InGaTeSe (Ima2, no. 46) was studied in PET-OMAD-S (machine-learned potential) (remark: doubtful: the cell and its end members may not have kept one structure), where its enthalpy of mixing ΔH_mix from the I4/mcm end members InGaSe2 and InGaTe2 equals 12.01 meV atom⁻¹.